Calculated properties

## InMgPt [F-43m]
DFT-PBEsol results
cell volume per atom: 21 A^3/atom

## Ge2SnTe2Ti [P4mm]
rev-vdW-DF2 results
cell volume per atom: 23 A^3/atom

## RuCu4 [R-3m]
MACE-MPA-0 (machine-learned potential) results
cell volume per atom: 13 A^3/atom

## AsNiTi [P63/mmc]
HSE12s results
cell volume per atom: 13 A^3/atom

## InGaV2O8 [C2/m]
SCAN+rVV10 results
cell volume per atom: 12 A^3/atom

## HfPd3Zn2 [P4/mmm]
DFT-PBEsol results
cell volume per atom: 15 A^3/atom

## Hg3S2Te [P3m1]
Stillinger-Weber (force field) results
cell volume per atom: 28 A^3/atom

## CuTaZn2 [P4mm]
r2SCAN+SOC results
cell volume per atom: 14 A^3/atom

## AgGa2Zr [P4/mmm]
DFT-HSE06 results
cell volume per atom: 18 A^3/atom

## MoTiCN [P2/m]
DFT-HSE06 results
cell volume per atom: 10 A^3/atom

## Cl6CsInKLi [P3m1]
r2SCAN+D3(BJ)-ATM results
cell volume per atom: 27 A^3/atom

## CrMgO6Te [P312]
DFT-PBEsol results
cell volume per atom: 11 A^3/atom

## NaBaSF [P4/nmm], +2.4% uniaxial strain along [001]
TM results
cell volume per atom: 22 A^3/atom

## InSiTe4TlZn [I222]
vdW-DF-cx results
cell volume per atom: 29 A^3/atom

## Mo5Nb [Cmmm]
DFT-HSE06 results
cell volume per atom: 16 A^3/atom

## CdO3Sr2 [Imm2], biaxially strained by +2.4% in the (001) plane
SevenNet-l3i5 (machine-learned potential) results
cell volume per atom: 17 A^3/atom

## In2N4SnZn [I-4]
MS0 results
cell volume per atom: 15 A^3/atom

## BeCd3Te4 [P3m1]
DFT-PBEsol results
cell volume per atom: 31 A^3/atom

## AlAs2Ga4P3 [R3m]
PET-MAD-S 1.6 (machine-learned potential) results
cell volume per atom: 21 A^3/atom

## BaIrBr6 [R-3m]
DFT-PBEsol results
cell volume per atom: 29 A^3/atom

## AlCoIrZr [F-43m]
vdW-DF-cx results
cell volume per atom: 15 A^3/atom

## Bi2CaO6Pd [R3]
BEEF-vdW results
cell volume per atom: 15 A^3/atom

## Ba3NbO9Sn2 [P-3m1]
DFT-HSE06 results
cell volume per atom: 15 A^3/atom

## CsLiHfBr4Cl2 [C2]
DFT-r2SCAN results
cell volume per atom: 36 A^3/atom